one H atom on free-standing monolayer h-BN with a single B vacancy whose 3 rim atoms are replaced by O was studied in RPBE-D3(0) on r²SCAN+rVV10 geometries (remark: r2SCAN+rVV10 missed the one such barrier measured; partly strain, at r2SCAN+rVV10's lattice constant), where its saddle-point energy for passage through the sheet relative to the isolated atom equals 1.05 eV, its energy of the penetration transition state referenced to ½ H2 equals 3.33 eV and its transition-state energy for passing through, relative to an adatom on the pristine sheet equals 1.10 eV.